We ran r²SCAN+rVV10 on NaGaCl2 (1 1 0) (space group Cmcm) (remark: perhaps lowered by a distortion) and found that its surface energy is 0.2 J/m². We ran r2SCAN on ErIr4B4 (space group P42/nmc) (remark: 4f moments left out) and found that its magnetic moment is 0.0 μB per atom. We ran r2SCAN on Y3AlO6 (space group Cmc21) and found that its volume is 13 Å³ per atom. We ran our DFT code (PBEsol) on HfO2: monoclinic HfO2 with 2 C and 1 N added, and 1 O removed, in charge state +1, structure ffea0c and found that its energy from the start is -1.74 eV. When 1T-germanium diiodide (01-12) is calculated with optB86b-vdW, the surface energy is 0.2 J/m². When β-VO(PO4) (space group Pnma) is calculated with DD-r²SCANH, the excess of the least direct gap over the band gap by DD-r2SCANH is 0.07 eV. We ran r²SCAN+rVV10 on the (010) surface of NaBOTe (space group Cmc21) and found that its ionization energy is 4.5 eV. When LuScN2 (space group R-3m) is calculated with r2SCAN, the density is 8.35 g/cm³, the energy above competing phases is 22 meV/atom and the cohesive energy is 6.59 eV/atom. When GaAs, doped with 10^18.45 cm⁻³ Be, grown at 600 °C with anion share 0.65 is calculated with VASP (PBEsol with hybrid band edges) (remark: in holes, at the solubility limit), the log10 of the doping limit per cm³ is 19.78. We ran our DFT code (PBEsol) on Al2O3: the α-Al2O3(0001) surface with 2 Cl and 2 H added, structure e4e931 and found that its energy from the start is 0.10 eV. We ran r2SCAN on the (111) surface of ZrAu2Zn (space group Fm-3m) and found that its surface energy is 1.3 J/m². We ran r2SCAN on CaAcNi4 (space group P6/mmm) and found that its density is 7.26 g/cm³, its energy above competing phases is 49 meV/atom, its cohesive energy is 4.15 eV/atom and its states at Fermi level is 0.53 per eV per atom. We ran our DFT code (PBEsol) on AlN: AlN with 1 C, 1 Si and 2 H added, and 1 Al and 1 N removed, structure b19089 and found that its energy from the start is -0.45 eV. When CsAcOs4P4 (0 0 1) (space group P4/mmm) (terminated at a different atomic plane) is calculated with PBE, the surface energy is 0.5 J/m². When AcSBr (1 0 0) (space group Pbca) is calculated with r²SCAN+rVV10, the ionization energy is 6.3 eV. When BaIn2SiTe6 (2 1 1) (space group I422) is calculated with r²SCAN+rVV10, the surface energy is 0.3 J/m². We ran r2SCAN on La3Mg2Sb3O14 (space group Cm) and found that its magnetic moment is 0.0 μB per atom. We ran r²SCAN+rVV10 on CsYPo2 (space group R-3m) and found that its magnetic moment is 0.0 μB per atom. When Li2La2Ge3 (0 2 1) (space group Cmcm) is calculated with PBE, the surface energy is 1.0 J/m². When ZIF (M = Be, 2-position = Br, 4,5-positions = F) is calculated with our DFT code (PBE-D3), the stiffness under even strain is 18.0 GPa, the static permittivity is 2.37 and the largest sphere that fits is 9.15 Å. When BiPtTe (space group P213) is calculated with r2SCAN, the density is 11.62 g/cm³, the energy above competing phases is -7 meV/atom, the cohesive energy is 3.78 eV/atom and the states at Fermi level is 0.47 per eV per atom. When BiPtTe (maslovite, Pa-3) is measured, the density is 11.81 g/cm³. We ran PBE bands matched to HSE06, with golden-rule ionisation and PBE phonon scattering in an energy-diffusion equation on a doped AlGaAs2 layer (d = 1.15 µm, N = 1·10¹⁵ cm⁻³) and found that its field at which holes ionise 10⁴ times per cm is 0.412 MV/cm. We ran r2SCAN on arsenic(III) oxide (space group Cmc21) and found that its energy above competing phases is 34 meV/atom. We ran r2SCAN on Y2Zr2Cu7Al4 (space group Cmm2) and found that its magnetic moment is 0.0 μB per atom.